First-principles data

[r2SCAN] wurtzite BeO (P63mc), F on O's site: distance from the F atom to its nearest neighbour, Be (charge -1) = 1.49 Å, displacement of the F atom from the lattice site (charge -1) = 0.81 Å